DFT results

Formula, System, Theory, Remark, Result
Si₂H₆* → SiH₃SiH₂* + H* on Ru(0001) already carrying 11.8 × 10¹⁴ O adatoms/cm², 1.02 nm² of surface per periodic cell, RPBE//rev-vdW-DF2, "it may split as it lands; the reactant is unbound in this method, so this means little", "forward barrier Ea,fwd, referenced to the adsorbed reactant 0.20 eV"
dissociation of adsorbed BN(CH₃)₂ into adsorbed N(CH₃)₂ and B on Mo(321), -, optB88-vdW//rev-vdW-DF2, the same calculation in rev-vdW-DF2 missed its lab check, "forward barrier Ea,fwd, referenced to the adsorbed reactant 1.21 eV"
splitting of CHCCH* into co-products CHC* and CH* on the (111) face of rhodium, -, optB88-vdW//rev-vdW-DF2, the same calculation in rev-vdW-DF2 missed its lab check, "forward barrier Ea,fwd, referenced to the adsorbed reactant 1.35 eV"
CH₃N(CH₃)CH₂CN(CH)CH₃* → CH₃N(CH₂)CH₂CN(CH)CH₃* + H* on Al/Co-terminated CoAl(110), -, optB88-vdW//rev-vdW-DF2, the same calculation in rev-vdW-DF2 missed its lab check, "forward barrier Ea,fwd, referenced to the adsorbed reactant 0.78 eV"
CH₂NH_ads → CHNH_ads + H_ads on silicon-terminated CoSi₂(111), -, optB88-vdW//rev-vdW-DF2, the same calculation in rev-vdW-DF2 missed its lab check, "forward barrier Ea,fwd, referenced to the adsorbed reactant 1.03 eV; saddle-point energy with respect to the gaseous reactant -0.55 eV"
CH₃NH₂* dissociation into CH₃* and NH₂* on the Al-terminated θ-CuAl₂(001) surface, -, RPBE//rev-vdW-DF2, -, "forward barrier Ea,fwd, referenced to the adsorbed reactant 2.00 eV; saddle-point energy with respect to the gaseous reactant 1.37 eV"
reaction TiCp2* → Ti(cyclo[CCHCHCHCH])(Cp)* + H* on Al-terminated Al3Ti(110), -, rev-vdW-DF2, "this method missed its lab check; a bond is so stretched that an adsorbate may be little more than its pieces; the barrier may be too low, as DFT didn't follow the whole path", "forward barrier Ea,fwd, referenced to the adsorbed reactant 0.70 eV"
the reaction Mo((CH3)3CN)2(N(CH3)2)2* → Mo((CH3)3CN)2(N(CH3)2)* + N(CH3)2* on Si-terminated hexagonal MoSi2(10-11), -, RPBE//rev-vdW-DF2, "the reactant is unbound in this method, so this means little", "forward barrier Ea,fwd, referenced to the adsorbed reactant 0.00 eV"
reaction AlH(Cp)* → AlH* + (Cp)* on Al/Sc-terminated Al3Sc(111), -, r²SCAN+rVV10//rev-vdW-DF2, the same calculation in rev-vdW-DF2 missed its lab check, "forward barrier Ea,fwd, referenced to the adsorbed reactant 0.62 eV"
splitting of surface-bound RuO₄ into adsorbed RuO₃ and one oxygen adatom on the aluminum-terminated (100) face of RuAl precovered with 22.3 ruthenium atoms per square nanometer, 1.07 nm² of surface per periodic cell, RPBE//rev-vdW-DF2, the program warned about an electronic state; it may split as it lands; the surface itself rearranges; the layer rearranges into a lower form than its reference; the layer is metastable, "forward barrier Ea,fwd, referenced to the adsorbed reactant 1.51 eV"
dissociation of adsorbed CH₂CHCH₂ into adsorbed CH₂CCH₂ and H on Ir(111), -, r²SCAN+rVV10//rev-vdW-DF2, the same calculation in rev-vdW-DF2 missed its lab check, "forward barrier Ea,fwd, referenced to the adsorbed reactant 0.35 eV"
the reaction CH3CH(CH3)NH* → CH3CH(CH3)N* + H* on Si-terminated NiSi2(111), -, optB88-vdW//rev-vdW-DF2, the same calculation in rev-vdW-DF2 missed its lab check, "forward barrier Ea,fwd, referenced to the adsorbed reactant 1.70 eV"
the reaction CH3Br* → CH3* + Br* on Si-terminated TaSi2(10-12), -, optB88-vdW//rev-vdW-DF2, the same calculation in rev-vdW-DF2 missed its lab check, "forward barrier Ea,fwd, referenced to the adsorbed reactant 0.84 eV; saddle-point energy with respect to the gaseous reactant 0.38 eV"
formation of MoOCl₂* and Cl* from MoOCl₃* on the Mo/N-terminated β-Mo₂N(001) slab, -, RPBE//rev-vdW-DF2, it probably has a faster way to split, "forward barrier Ea,fwd, referenced to the adsorbed reactant 0.39 eV; saddle-point energy with respect to the gaseous reactant -3.29 eV"
dissociation of adsorbed CF₂C(O)CCO into adsorbed CFC(O)CCO and F on Cu(111), -, RPBE//rev-vdW-DF2, -, "forward barrier Ea,fwd, referenced to the adsorbed reactant 0.69 eV"
CH₂NH₂* → CHNH₂* + H* on Si-terminated TiSi(210) (b < c < a), -, RPBE//rev-vdW-DF2, -, "forward barrier Ea,fwd, referenced to the adsorbed reactant 0.91 eV"
the reaction Al(CH3CH(CH2)CH3)3* → Al(CH3CH(CH2)CH3)2* + CH3CH(CH2)CH3* on Al-terminated γ-TiAl(110), -, rev-vdW-DF2, this method missed its lab check, "forward barrier Ea,fwd, referenced to the adsorbed reactant 0.03 eV; saddle-point energy with respect to the gaseous reactant -1.09 eV"
SiCl₃N(CH₃)₂* → SiCl₂N(CH₃)₂* + Cl* on Ni/Si-terminated NiSi(111), -, optB88-vdW//rev-vdW-DF2, the same calculation in rev-vdW-DF2 missed its lab check; the saddle is mainly another motion than the bond's breaking, "forward barrier Ea,fwd, referenced to the adsorbed reactant 0.33 eV; saddle-point energy with respect to the gaseous reactant -0.47 eV"
Nb(CH₃O)* → Nb* + CH₃O* on the Si-terminated (101̄2) surface of NbSi₂, -, rev-vdW-DF2, this method missed its lab check; the surface itself rearranges; a much lower path may exist; an earlier saddle may be higher, "forward barrier Ea,fwd, referenced to the adsorbed reactant 1.21 eV"
the reaction cyclo[CH(SiH)CHCHCHCH]* → (Cp)* + SiH* on Ni-terminated δ-Ni2Si(100) (axes b < a < c), -, optB88-vdW//rev-vdW-DF2, the same calculation in rev-vdW-DF2 missed its lab check, "forward barrier Ea,fwd, referenced to the adsorbed reactant 0.56 eV"
the reaction cyclo[C(CH2CH3)(SiH3)CHCHCHCH]* → cyclo[C(CH2CH3)(SiH2)CHCHCHCH]* + H* on Ru/Si-terminated CsCl-type RuSi(110), -, optB88-vdW//rev-vdW-DF2, the same calculation in rev-vdW-DF2 missed its lab check; it probably has a faster way to split, "forward barrier Ea,fwd, referenced to the adsorbed reactant 0.28 eV; saddle-point energy with respect to the gaseous reactant -1.89 eV"
the reaction AlH2(CH2CHCH2)* → AlH2* + CH2CHCH2* on Al/Rh-terminated RhAl(110), -, optB88-vdW//rev-vdW-DF2, the same calculation in rev-vdW-DF2 missed its lab check, "forward barrier Ea,fwd, referenced to the adsorbed reactant 0.39 eV; saddle-point energy with respect to the gaseous reactant -2.69 eV"
the reaction SiClF2* → SiClF* + F* on Si-terminated Mo5Si3(110), -, RPBE//rev-vdW-DF2, -, "forward barrier Ea,fwd, referenced to the adsorbed reactant 0.49 eV"
reaction Ti(CH3NCH2)(N(CH3)2)2(Cp)* → Ti(N(CH3)2)2(Cp)* + CH3NCH2* on Si-terminated C49-TiSi2(021) (axes a < c < b), -, r²SCAN+rVV10//rev-vdW-DF2, the same calculation in rev-vdW-DF2 missed its lab check, "forward barrier Ea,fwd, referenced to the adsorbed reactant 0.79 eV"